Computed values

DFT-r2SCAN run on orthorhombic MnNiGe finished: largest atomic magnetic moment = 3.53 μB, saturation magnetization = 0.98 T, magnitude of the spin polarisation of the Fermi-level density of states = 3 %, lowest energy among non-FM spin configurations, referenced to FM = 5.5 meV per magnetic atom
r2SCAN+rVV10 run on TiSi₂(010) (Cmcm) deposited on monoclinic As₂Te₃(201) finished: shortest interatomic distance across the interface = 2.59 angstrom, interface dipole Δ = -1.05 eV
r2SCAN+rVV10 run on hcp Os(10-10) deposited on NaCl-type LiH(100) finished: shortest interatomic distance across the interface = 1.75 angstrom, interface dipole Δ = 3.08 eV
r2SCAN+rVV10 run on rhombohedral Zr₃O(11-23) deposited on cubic GaSb(100) (remark: this method failed a lab check: work of separation) finished: work of separation = 2.55 J m-2
an estimate of the branch point (r2SCAN+rVV10) run on Ge₄Te₃Se in P2/c finished: charge neutrality level above the VBM = -0.50 eV
r2SCAN+rVV10 with HSE06 band edges run on I4/mcm AgAuF4(110) on P4mm BaTiO3(110) finished: band offset VBM(AgAuF₄) − VBM(BaTiO₃) = -0.847 eV, band offset CBM(AgAuF₄) − CBM(BaTiO₃) = -1.83 eV
r2SCAN+rVV10 with HSE06 band edges run on hexagonal Ru₂B₃(10-12) contact on hexagonal Al₅C₃N(0001) (remark: this method failed a lab check: a barrier's change between two metals on one substrate) finished: φ_Bn = 0.876 eV, φ_Bp = 1.43 eV
r2SCAN+rVV10 with HSE06 band edges run on trigonal BaMg₂P₂(0001)/GaSe(0001) (P6₃/mmc) interface finished: band offset VBM(BaMg₂P₂) − VBM(GaSe) = 1.14 eV, band offset CBM(BaMg₂P₂) − CBM(GaSe) = 1.10 eV
r2SCAN+rVV10 with HSE06 band edges run on cubic RbCl(110)/cubic GaAs(110) interface finished: band offset VBM(RbCl) − VBM(GaAs) = -3.17 eV, band offset CBM(RbCl) − CBM(GaAs) = 1.81 eV
r2SCAN+rVV10 with HSE06 band edges run on tetragonal SrTiN₂(001)/cubic CsHgF₃(110) interface finished: band offset VBM(SrTiN₂) − VBM(CsHgF₃) = 1.87 eV, band offset CBM(SrTiN₂) − CBM(CsHgF₃) = 1.46 eV
r2SCAN+rVV10 run on hexagonal MgTe(10-10) deposited on hexagonal MoSe₂(0001) finished: work of separation = 0.208 J m-2, shortest interatomic distance across the interface = 3.38 angstrom, interface dipole Δ = 0.377 eV
HSE06 with r2SCAN's spin-orbit shift run on bilayer with HfS₂ on top of Cu₂WS₄ finished: calculated energy gap of Cu₂WS₄ = 2.48 eV, calculated energy gap of HfS₂ = 2.01 eV
r2SCAN+rVV10 run on C-terminated MoC(0001) with an Ag(111) overlayer finished: work of separation = 2.87 J m-2, work of adhesion (limited to the metal's work of cohesion) = 2.48 J m-2, Young's contact angle = 0 deg, metal–substrate distance = 1.68 angstrom
r2SCAN+rVV10 run on Er₆Al₂Ge₇ in C2/m finished: DFT (r2SCAN+rVV10) work of adhesion to the magnesium (0001) surface = 1.59 J m-2, adhesion-to-cohesion ratio for contact with magnesium (0001) at the r²SCAN-rVV10 level = 1.125
r2SCAN+rVV10 run on cubic Nb₃Pt(111) deposited on monoclinic AlNbO₄(001) (remark: this method failed a lab check: work of separation) finished: work of separation = 1.46 J m-2
HSE06 + spin-orbit coupling run on AlAs₁₋ₓSbₓ (x = 0.4375)/InₓAl₁₋ₓAs (x = 0.5625) interface, (001) orientation, at the in-plane lattice constant of InP finished: band offset CBM(In₀.₅₆₂₅Al₀.₄₃₇₅As) − CBM(AlAs₀.₅₆₂₅Sb₀.₄₃₇₅) = -0.413 eV, band offset VBM(AlAs₀.₅₆₂₅Sb₀.₄₃₇₅) − VBM(In₀.₅₆₂₅Al₀.₄₃₇₅As) = 0.153 eV, calculated energy gap of AlAs₀.₅₆₂₅Sb₀.₄₃₇₅ = 1.55 eV, calculated energy gap of In₀.₅₆₂₅Al₀.₄₃₇₅As = 1.29 eV
r2SCAN+rVV10 run on cubic MgSe(100) deposited on orthorhombic P(010) finished: work of separation = 0.338 J m-2, shortest interatomic distance across the interface = 3.36 angstrom, interface dipole Δ = -0.0961 eV
r2SCAN+rVV10 with HSE06 band edges run on bilayer with PtTeS on top of HfNBr finished: band offset CBM(PtTeS) − CBM(HfNBr) = -1.23 eV
r2SCAN+rVV10 run on hexagonal In₂Se₃(10-10) deposited on orthorhombic Ag₃PS₄(010) finished: work of separation = 0.382 J m-2, shortest interatomic distance across the interface = 2.60 angstrom, interface dipole Δ = -0.140 eV
r2SCAN+rVV10 run on Fm-3m Ac(100) on Pm-3m SrZrO3(100) finished: shortest interatomic distance across the interface = 2.92 angstrom, interface dipole Δ = 1.29 eV
r2SCAN+rVV10 with HSE06 band edges run on rhombohedral MgB₉N(0001)/rhombohedral IrF₃(01-12) interface finished: band offset VBM(MgB₉N) − VBM(IrF₃) = -0.0468 eV, band offset CBM(MgB₉N) − CBM(IrF₃) = -0.923 eV
r2SCAN+rVV10 run on cubic BAs(111)A deposited on trigonal Pr₂O₂S(0001), coincidence cell 2 finished: work of separation = 1.57 J m-2, shortest interatomic distance across the interface = 1.42 angstrom, interface dipole Δ = 1.07 eV
r2SCAN+rVV10 run on α-Ta(110) deposited on cubic AlSb(100), coincidence cell 2 finished: shortest interatomic distance across the interface = 2.61 angstrom, interface dipole Δ = 0.589 eV
r2SCAN+rVV10 run on trigonal Se(10-10) deposited on cubic Ge(110) finished: work of separation = 0.996 J m-2, shortest interatomic distance across the interface = 2.37 angstrom, interface dipole Δ = -0.0480 eV